Computed values

HSE06 on r2SCAN geometries predicts that Y-substituted InGaZnO4 (R3m, 11.1% of the Ga sublattice, 1.4×10²¹ cm⁻³) (crystal with separate Ga and Zn layers, neutral dopants in a periodic supercell, undoped r2SCAN lattice parameters, without SOC) (remark: not checked against measurements) has a VBM shift upon doping, with host-core alignment of 0.022 eV, a spectral weight retained by the valence band edge of 97 %, an yttrium character of the valence band edge of 0.3 %, a shift of the conduction band minimum on doping, referenced to the host atomic cores of 0.126 eV, a remaining spectral weight at the bottom of the conduction band of 94 % and an Y contribution to the conduction band minimum of 1.3 %.

HSE06 predicts that Zn on B's site in BN (F-43m) (charge +1, spin 1, about C3v symmetry, nucleus: B with 4 N at 1.54 to 1.57 Å, 1.54 Å from the atom with the most spin, mean of 6 alike) (remark: in a test radical the isotropic part was over 25% off the all-electron value) has a smallest-magnitude principal value of the ¹¹B hyperfine tensor of -5.26 MHz, an intermediate-magnitude principal value of the ¹¹B hyperfine tensor of -7.32 MHz, a ¹¹B hyperfine tensor eigenvalue of largest magnitude of -8.41 MHz and a core-polarization contribution to the ¹¹B isotropic hyperfine coupling constant of 0.12 MHz.

HSE06-D3(BJ)//r2SCAN+rVV10 with a CCSD(T) cluster correction gives the etch step (*O)2SiCl2 + HCl(g) → (*O)SiCl3 + *OH (HCl breaking the Si-O back bond) on (0001)-oriented α-quartz (SiO2) with 9.7 × 10¹⁴ geminal surface hydroxyls per cm² (1.44 nm² supercell) (remark: not checked against measurements) a binding energy of the reactant to the surface (negative if bound) of -0.25 eV and a reaction energy from separated reactants to product of 1.03 eV.

ωB97X-D3(BJ) predicts that the WCl5F + HF → WCl4F2 + HCl TS (protolysis, gas phase) (on the singlet surface) has a breaking W–Cl bond length of 2.71 Å, an order of the breaking tungsten-chlorine bond from Mayer analysis of 0.52, a breaking H–F bond length of 1.21 Å, an order of the breaking hydrogen-fluorine bond from Mayer analysis of 0.36, a r(W–F) for the bond being formed of 2.12 Å and a Mayer bond order between the bond-forming W and F atoms of 0.53.

r2SCAN gives the bound Cl–vacancy pair, with the vacancy on the Al site, in hexagonal Ta2AlC (#194) (nearest neighbors of Cl: 3 Ta) a Cl Bader charge of -0.87 e and a Cl Bader volume of 17.8 Å³.

optB88-vdW//rev-vdW-DF2 predicts that H loss from SiH3N(CH3)2* to give SiH2N(CH3)2* and H* on the Si-terminated (110) facet of Mo3Si already carrying 7.4 Br adatoms per nm² (1.35 nm² surface supercell) (remark: the same calculation in rev-vdW-DF2 missed its lab check on clean surfaces' barriers; getting through the layer probably has a higher barrier; it binds differently on the clean surface) has a ΔEa,app (covered − clean), with gas-phase reference states of 2.61 eV.

PBEsol ΔSCF on r2SCAN+rVV10 geometries predicts that a Cl atom (bonded to Al and 2 Ru of the surface; one of 2 alike) of reacted NbCl5 (split into Cl3Nb (on Al and Ru) and 2 × Cl (on Al and Ru)) on bare RuAl(110) (coverage 1.00 per nm²) (remark: not checked against measurements; other products may be lower) has a ΔEB(Cl 2p3/2) + Φ(adsorbate-free surface), relative to the average over 5 Cl bonded to Nb in gaseous NbCl5 of -2.11 eV.

r2SCAN gives an excess Rh atom in BPSG with B:P:Si = 3:2:14 (Fermi level in the centre of the gap) (remark: not checked against measurements; the glass is a bond-switching model) an energetically favored charge state of 1 e.